First-principles data

| compound | method | result |
|---|---|---|
| oxygen on Pt_ML/Ir(111) exposed to 100 L O2 at 300 K | PET-MAD (a learned potential) | adsorption energy of the last O atoms -1.02 eV; mean O adsorption energy -1.35 eV |
| F hopping along Ge(for Si³⁺)-O-Si³⁺ at a Si(110)/SiO2 interface, model D (across 13: Si-O-Si 137°) | PET-MAD (a learned potential) | formation energy relative to the atom in crystalline Si -0.404 eV; migration barrier 1.18 eV |